Simulation summary

1. ZnCu2GeTeS3 (space group P1), (100) surface plane: r2SCAN+rVV10 surface energy 0.56 J/m²
2. AlTe (space group P6_3/mmc): DD-r2SCANH with spin-orbit coupling calculated band gap 1.68 eV
3. Ca7Sb3N2 (space group I4/mmm): r2SCAN mean ε2 of the transitions between bands from 800 to 2500 nm 6.3, mean absorption of a small sphere in water from 700 to 1350 nm 10.4 μm² per μm³, mean absorption of a small sphere in water from 400 to 700 nm 2.7 μm² per μm³
4. CePtSi2 (space group Cmcm), (131) surface: r2SCAN work function 3.89 eV
5. Al2SbP (space group I-42d): HSEsol calculated least direct gap 1.71 eV, calculated band gap with spin-orbit coupling 1.61 eV, density 3.56 g/cm³, energy above competing phases 34 meV/atom
6. Hg3MgS4 (space group P-43m), temperature: 300: HSE06 lattice thermal conductivity along c at 300 K by the Boltzmann equation in HSE06 1.25 W/(m K)
7. TiHfC2 (space group R-3m): r2SCAN spin polarisation of the current, negative for the minority spin 0.00 %, lowest plasma frequency of any direction 3.74 eV, highest plasma frequency of any direction 3.89 eV, resistivity times mean free path 25.1 10⁻¹⁶ Ω m², resistivity times mean free path, along the best axis 23.4 10⁻¹⁶ Ω m², resistivity times mean free path, along the worst axis 26.0 10⁻¹⁶ Ω m²
8. Ca2GeSiN4 (space group I-42m): r2SCAN density 3.76 g/cm³, energy above competing phases 361 meV/atom, cohesive energy 4.75 eV/atom